YFBr2 in No. 71, freestanding sheet, 3 layers | HSEsol | electron affinity χ 3.45 eV
Rh3In in No. 59, (100) surface plane, 6.8 Å film | GGA-PBEsol | surface energy 1.67 J/m²
TiRuFeAl in No. 216 | BEEF-vdW (remark: doubtful: it includes the strain energy of another functional's geometry) | heat of formation -0.57 eV atom⁻¹
CaPt2GaSi in P4/nmm, (100) surface, 6.2 Å film | HSE06 hybrid DFT | calculated bandgap energy 0.00 eV